DFT results

1. Al₂Cu in P-3m1, (10-10) facet, 9.8 Å film: EAM (force field) E_surf 1.28 J m⁻²
2. ScB₂N₃ in C2/m, (100) facet, 15.9 Å film: SevenNet-0 (machine-learned potential) E_surf 0.46 J m⁻²
3. face-centered cubic palladium, (111) facet, 13.4 Å film: WC (remark: doubtful: it includes the strain energy of another functional's geometry) E_surf 1.72 J m⁻²; vs experiment: Pd (fcc, Fm-3m): mean surface energy 2.1 J/m²
4. lithium scandate in P4₁2₁2, (001) facet, 6.6 Å film: rigid-ion Morse (force field) E_surf 1.32 J m⁻²
5. lithium borocarbide in P6₃/mmc, (11-20) facet, 5.5 Å film: GGA-PBEsol (remark: doubtful: it includes the strain energy of another functional's geometry) E_surf 3.17 J m⁻²
6. NaCl-type scandium phosphide, (110) facet, 3.7 Å film: GGA-PBEsol E_surf 1.47 J m⁻²
7. hexagonal close-packed aluminum, (0001) facet, 9.4 Å film: MS2 (remark: doubtful: it includes the strain energy of another functional's geometry) E_surf 0.97 J m⁻²; vs experiment: Al (fcc, Fm-3m): mean surface energy 1.1 J/m²
8. B33 HfNi in Cmcm, (001) surface, 12.0 Å film: GGA-PBEsol E_surf 2.25 J m⁻²